DFT results

r2SCAN+rVV10 run on Sn2P2Te5 (space group #164), using the Ge2P2Te5 cell parameters (remark: without LO-TO splitting) finished: highest Γ-point phonon frequency = 263 1/cm
r²SCAN run on SrMgIn2Zn2 (space group #164) finished: V/N = 23.7 Å³/atom
PET-OMat-S+D3(BJ) (machine-learned potential) run on K2SnH6 (space group #164) finished: V/N = 13.9 Å³/atom
HSE run on Ba2SiAl (space group #160) finished: E_f = -0.34 eV/atom
AM05 run on PdCuAl2 (space group #225) finished: E_f = -0.56 eV/atom
GGA-PBEsol run on Gd2MnNi2 (space group Immm) finished: theoretical density = 9.125 g cm⁻³, mean distance to the closest neighbouring atom = 2.597 Å, lattice parameter a = 4.086 Å, b-axis length = 5.148 Å, length of lattice vector c = 8.423 Å, average Ni-site bond length (10 nearest neighbors) = 2.743 Å
SevenNet-0 (machine-learned potential) run on NbCo3Al2 (space group #123), at p = 5 GPa (remark: without LO-TO splitting) finished: highest Γ-point phonon frequency = 365 1/cm
HSE run on chalcopyrite CuTlTe2, -1.5% biaxial (001) strain at constant perpendicular cell length finished: strain energy Es = 4.322 meV per atom, average in-plane stress (σxx + σyy)/2 (tensile > 0) = -1.524 GPa
r2SCAN-L run on 1T-VS2 (space group P-3m1), +2.4% uniaxial strain along [11-20], other dimensions held finished: density of states within about 0.2 eV of the Fermi energy = 0.407 states/eV per atom, mean magnitude of the group velocity on the Fermi surface = 1.384 10⁵ m/s, spin polarization near the Fermi level = 72.23 %, maximum site-projected spin moment = 1.095 μ_B
GGA-PBEsol run on Sn4SSe3 (space group #166), using the Pb4SSe3 cell parameters finished: mean distance to the closest neighbouring atom = 3.015 Å, average Sn-site bond length (6 nearest neighbors) = 3.026 Å
GGA-PBEsol run on Ca2MgPd2 (space group Immm), +2.4% biaxial strain in the (001) plane finished: density of states within about 0.2 eV of the Fermi energy = 0.425 states/eV per atom, strain energy Es = 9.235 meV per atom, average in-plane stress (σxx + σyy)/2 (tensile > 0) = 2.703 GPa
GGA-PBEsol run on YZrCu2 (space group #225) finished: lowest zone-center optical phonon frequency (negative if imaginary) = 88.16 1/cm
r²SCAN run on Al2Se5 (space group #87) finished: conduction-band effective mass = 0.65 m_0
r²SCAN run on cubic KTaO3, (110)-plane biaxial strain: -0.75% finished: theoretical density = 7.047 g cm⁻³, mean distance to the closest neighbouring atom = 2.152 Å, shortest bond length from Ta to its first coordination sphere = 1.983 Å, first-shell Ta bond distance (max.) = 1.995 Å, lattice strain perpendicular to the (110) planes = 0.496 %; vs measured: unstrained KTaO3 (perovskite type, Pm-3m): density 7.013 g/cm³ (X-ray cell volume)
r2SCAN+D3(BJ) run on 1T-ZrS2 finished: mean κ_lat (T = 300 K) = 13.38 W/mK, phonon thermal conductivity κph in the plane normal to c at room temperature = 18.18 W/mK, c-axis lattice thermal conductivity at room temperature = 3.787 W/mK, directionally averaged lattice thermal conductivity at room temperature without isotope scattering = 13.61 W/mK; vs measured: thermal conductivity 2.22 W/(m K)
vdW-DF2 run on K2SeCl4 (space group #139) finished: B0 = 16 GPa
rev-vdW-DF2 run on 1T-NbTe2 (space group P-3m1), -1% uniaxial strain along [1-100] finished: theoretical E_gap = 0.00 eV; vs measured: unstrained NbTe2 (phase not stated): band gap 0 eV (metallic, no gap)
LDA run on HfZrSe3Te (space group #156) finished: V/N = 24.3 Å³/atom
GGA-PBEsol run on In2AlAs3 (space group #156) finished: lowest zone-center optical phonon frequency (negative if imaginary) = 38.59 1/cm, mean κ_lat (T = 300 K) = 16.32 W/mK, phonon thermal conductivity κph in the plane normal to c at room temperature = 17.82 W/mK, c-axis lattice thermal conductivity at room temperature = 13.31 W/mK, directionally averaged lattice thermal conductivity at room temperature without isotope scattering = 16.33 W/mK
r²SCAN run on V2AgGa (space group #123) finished: ρph(300 K) in the ab plane = 20.53 μΩ-cm, 300 K lattice-scattering resistivity along c = 35.17 μΩ-cm, EPC constant λ = 0.456, mean free path le of conduction electrons at room temperature = 4.225 nm
r²SCAN run on MgZnGe2O6 (space group #15) finished: V/N = 11.0 Å³/atom
optB88-vdW run on KTlSeS (space group #46) finished: V/N = 27.8 Å³/atom
r²SCAN run on K2SnSTe2 (space group #156) finished: lowest zone-center optical phonon frequency (negative if imaginary) = 36.65 1/cm
HSE run on Zr4BN3 (space group #221) (remark: doubtful: it includes the strain energy of another functional's geometry) finished: E_f = -1.60 eV/atom
PET-OMAD-S (machine-learned potential) run on NaLiS (space group #216) (remark: without LO-TO splitting) finished: highest Γ-point phonon frequency = 263 1/cm
PET-MAD-S 1.6 (machine-learned potential) run on MgTaIr2 (space group Pmmm) finished: V/N = 15.6 Å³/atom
PET-OMAD-S (machine-learned potential) run on cubic CaF2, under uniaxial strain of -2.25% in the [111] direction, other dimensions fixed finished: strain energy Es = 2.815 meV per atom, σ_uniaxial (tensile > 0) = -3.159 GPa
PET-OMat-S (machine-learned potential) run on LiBeAs (space group #129), (100)-plane biaxial strain: -1.5% finished: strain energy Es = 2.962 meV per atom, average in-plane stress (σxx + σyy)/2 (tensile > 0) = -2.183 GPa
PET-OMAD-S (machine-learned potential) run on CaRu2P2 (space group #139) finished: arithmetic mean of the Voigt and Reuss shear moduli = 80.60 GPa, E_Hill = 195.5 GPa, elastic stiffness coefficient c11 = 285.3 GPa, elastic stiffness coefficient c12 = 101.4 GPa, elastic stiffness coefficient c13 = 62.98 GPa, elastic stiffness coefficient c33 = 114.7 GPa
HSE run on GeSc2Te4 (space group #166), (0001)-plane biaxial strain: +0.5% finished: theoretical direct gap Eg,dir = 1.532 eV
r²SCAN run on LuSc2N (space group #166) finished: density of states within about 0.2 eV of the Fermi energy = 1.234 states/eV per atom, mean magnitude of the group velocity on the Fermi surface = 1.716 10⁵ m/s, free-carrier plasma energy averaged over all directions = 2.856 eV, basal-plane Drude plasma energy ħω_p = 2.679 eV, c-axis Drude plasma frequency = 3.181 eV, direction-averaged ρλ = 13.28 10⁻¹⁶ Ω m²
PET-OMAD-S (machine-learned potential) run on TiSi3O8 (space group Pmmm) (remark: without LO-TO splitting) finished: highest Γ-point phonon frequency = 908 1/cm